Calculated properties

formula	system	theory	remark	In 1s binding energy shift without final-state effects, relative to the In average in the defect-free film [eV]	initial-state In 1s core-level binding energy shift relative to the same atom in the defect-free structure [eV]
InGaZnO4 (amorphous, low density, 5.53 g/cm³)	In atom (bonded to 5 O; 3.89 Å from the defect) at an O vacancy (charge 0; the missing O was bonded to 1 Ga and 2 Zn; nearest metals Zn at 1.7 Å, Ga at 1.9 Å, Zn at 2.5 Å, Zn at 3.3 Å and Ga at 3.8 Å)	DFT-r2SCAN	not checked against measurements; a learned potential made the glass; it may ionize in a larger cell; with the core hole its sign may differ	0.07	0.17